Calculated properties

Na adatom on free-standing 1L 1H-TaS₂ with one top-face S atom exchanged for O, adsorbed state for incidence from below by rev-vdW-DF2 → Bader charge of Na 0.89 e, m_Hirshfeld(Na) 0.00 μB, total magnetization 0 μB, shortest Na–S interatomic distance 2.73 Å
HfZrO4 (space group P-1), Si on O's site, an ordered alloy, on the 2i site with 1 Hf + 2 Zr + 1 O neighbours at a mean 2.20 Å by DFT (r2SCAN) → silicon Bader net charge at a total defect charge of +6 3.28 e, silicon Bader net charge at a total defect charge of +4 1.95 e, silicon Bader net charge at a total defect charge of +2 0.80 e, silicon Bader net charge at a total defect charge of 0 -0.22 e, silicon Bader net charge at a total defect charge of -2 -1.25 e
electron-attachment-induced cleavage of vapor-phase CoF₂ into neutral CoF and the atomic fluorine anion by ωB97M-V//ωB97X-D3(BJ) (remark: not checked against measurements; a ground state's spin is unsure; spin-contaminated) → thermodynamic threshold (T = 0 K) 1.91 eV
hexagonal La₂O₃ (space group P3̄m1, No. 164), (V_O–V_O) defect complex, charge +1, spin 1/2, on the O site with 6 La at a mean 2.73 Å and the O site with 4 La at a mean 2.39 Å, about Cs symmetry, nucleus: La with 6 O at 2.33 to 2.76 Å, 3.75 Å from the atom with the most spin by PBEsol on HSE06 geometries → net unpaired spin inside the atomic Voronoi polyhedron 0.005 electrons
clean (0001)-oriented α-Al₂O₃ surface, intact adsorbed SiF4, adsorbate coverage of 0.73 per nm² by r²SCAN on r²SCAN+rVV10 geometries (remark: partly dissociated, with a bond stretched by over 18%; a bond of the surface opens) → adsorbate-induced VL shift vs. the surface before adsorption 0.41 eV
Pd/Si-terminated Fe2P-type Pd2Si(0001) with a flat, clean surface, cut with its top layer 1.75 Å above the next (Pd/Si) layer, termination variant 1, primitive surface cell by DFT (r2SCAN) (remark: not checked against measurements) → electron interband reflection coefficient 0.14
reaction AlH(CH₃)₂Cl* + TaCl₄* → Ta(CH₃)Cl₄* + AlH(CH₃)Cl* on the Al-terminated Al₃Ta(110) surface by harmonic transition-state theory on RPBE//rev-vdW-DF2 (remark: the program warned about an electronic state; the saddle is only one stage's, and another may be higher; the barrier may be too low, as DFT didn't follow the whole path; DFT didn't follow the whole path) → log10 of the forward rate coefficient in s⁻¹ per surface site at 200 °C, for unit coverages of the reactants -15.2, log10 of the forward rate coefficient in s⁻¹ per surface site at 300 °C, for unit coverages of the reactants -10.6, log10 of the forward rate coefficient in s⁻¹ per surface site at 400 °C, for unit coverages of the reactants -7.4
otherwise adsorbate-free In₀.₂₅Ga₀.₇₅N(101̄0) surface, reaction Mg(C5H5)2(g) + NH2* → NH(MgC5H5)* + C5H6(g) (exchange with a surface group; the two bonds swap partners) at a surface Ga atom, H adsorbed on a neighbouring N atom, 1.39 nm² slab cell by ωB97M-V//r²SCAN+rVV10 (remark: not checked against measurements; a higher saddle may lie on the way; a lower path may exist; crowded by its periodic images; one random arrangement of the alloy; the saddle covers only a later part of the step) → E_a (relative to the path's starting point) 1.84 eV, apparent activation energy (TS relative to the separated reactants) -1.01 eV, reverse activation energy from the adsorbed products 0.52 eV